DFT results

Within DFT (r2SCAN), an O atom (bonded to 3 Ga; 3.29 Å from the defect) at an O vacancy holding one H (charge +1; as H on metal; the missing O was bonded to 1 Ga and 2 Zn; nearest metals Zn at 2.1 Å, Ga at 2.2 Å, Zn at 2.5 Å, Zn at 3.3 Å and Ga at 3.8 Å) in amorphous InGaZnO4 with a low mass density of 5.53 g cm⁻³ (remark: such values missed their lab check; a learned potential made the glass; includes a lasting rearrangement of the glass) is found to have a C_Q (e²qQ/h) of ¹⁷O of 4.31 MHz and an asymmetry η_Q of the quadrupole coupling tensor of 0.71.